Simulation summary

Formula	Case	Method	Remark	QCC C_Q for In-115 [MHz]
amorphous-phase InGaZnO4	In atom (bonded to 6 O at 2.14 to 2.38 Å), pristine, quenched model 6	r2SCAN with semicore states	such values missed their lab check, which had only other elements; a learned potential made the glass	-232